Computed values

Formula, Case, Functional, Remark, Result
cassiterite (O₂Sn), "Ag atom occupying a Sn lattice site, charge -1, spin 1, approx. D2h", DD-PBE0 on HSE06 geometries, -, total spin population on the Ag atoms 0.89 electrons; total spin population on the O atoms 1.10 electrons; total spin population on the Sn atoms 0.01 electrons
Si, "substitutional Ag dopant, net charge +1, S = 1 spin state, roughly Cs-symmetric", DD-PBE0 on HSE06 geometries, the ground state is unsure, total spin population on the Ag atoms 0.28 electrons; total spin population on the Si atoms 1.72 electrons
OZn, "Ag atom occupying a Zn lattice site complexed with a N atom occupying an O lattice site, net charge +2, S = 1 spin state, roughly Cs-symmetric", r²SCAN on HSE06 geometries, -, total spin population on the Ag atoms 0.16 electrons; total spin population on the N atoms 1.06 electrons; total spin population on the O atoms 0.63 electrons; total spin population on the Zn atoms 0.15 electrons
rutile O₂Ti, "Ag atom occupying a Ti lattice site, charge 0, spin 1/2, about D2h symmetry", HSE06, this charge is never the stable one, total spin population on the Ag atoms 0.40 electrons; total spin population on the O atoms 0.53 electrons; total spin population on the Ti atoms 0.08 electrons
MgO, "Ag atom occupying a Mg lattice site, charge +2, spin 1/2, about D4h symmetry", DD-PBE0 on HSE06 geometries, -, total spin population on the Ag atoms 0.32 electrons; total spin population on the Mg atoms 0.00 electrons; total spin population on the O atoms 0.69 electrons